BaCaSn (space group Pnma, no. 62); HSE06; cell volume per atom: 38.3 Å^3/atom
NiSeS (space group P2/m, no. 10); r2SCAN; formation energy from the elements: -0.33 eV per atom
NaTlSe2 (space group I-42d, no. 122); HSEsol; calculated smallest direct gap: 1.53 eV; ρ: 5.15 g/cm^3; E_compound − E_competing phases: -7 meV/atom
Ta6Co16Si7 G phase; r2SCAN; ρ: 10.74 g/cm^3; E_compound − E_competing phases: -30 meV/atom; atomisation energy per atom: 5.86 eV per atom; electronic density of states at the Fermi level N(E_F): 0.70 per eV per atom
Lu4MnS7 (space group Cm, no. 8); r2SCAN; maximum atomic magnetic moment μ_max: 4.34 μ_B; magnetization: 0.00 T; E(lowest non-FM order) − E(FM): -10 meV per magnetic atom
Li3Fe5S8 (space group P1); r2SCAN; maximum atomic magnetic moment μ_max: 3.44 μ_B; magnetization: 0.11 T; E(lowest non-FM order) − E(FM): -314 meV per magnetic atom
ZrSnTe (space group P4/nmm, no. 129); r2SCAN; formation energy from the elements: -0.78 eV per atom
Sb2O5 (antimonic oxide) (space group C2/c, no. 15); HSE06; calculated smallest direct gap: 2.43 eV